Mo1 Re1 S6 Ti1, neutral Mo-on-S antisite (MoS) (next to 2 Mo and 1 Ti) in a sheet, cell size N_atoms = 27 | r2SCAN | mean density of states in a window of roughly ±0.4 eV centred on EF: 0.204 states/eV per atom
monoclinic hafnium tritelluride (space group P2_1/m), vanadium replacing Hf, 1 out of 8 | r2SCAN | mean density of states in a window of roughly ±0.4 eV centred on EF: 0.287 states/eV per atom | DOS spin polarization near EF: 3.60 % | largest local magnetic moment (spin contribution): 1.807 μ_B
monoclinic F1 O3 Se1 Y1 (001) surface (space group P2_1/c), 3.5-Å-thick slab | PBEsol | ionization energy: 7.49 eV
tetragonal Hf3 Pd5 (space group P4/mmm), Zn replacing Pd (ZnPd) (site 2 of 3), 1 out of 20 | r2SCAN | substitution energy: 0.73 eV
B2 LuCd (110) surface, 7.7-Å-thick slab | r2SCAN | average nearest-neighbour interatomic distance: 3.150 Å | film thickness t from the outermost nuclear positions: 5.146 Å | separation of the closest pair of atoms: 3.148 Å
orthorhombic Ca1 Fe3 O5 (space group Cmcm) | r2SCAN | formation enthalpy: -1.98 eV per atom
titanium(IV) selenide, S replacing Se (SSe) in a sheet, 1 out of 24 | BEEF-vdW | workfunction: 5.58 eV
Cd5HgS3Se3 (space group P3m1), Al substituting for Cd (site 1 of 5), 1 in 15 | MACE-MPA-0+D3(BJ) (machine-learned potential) | substitution energy: -0.37 eV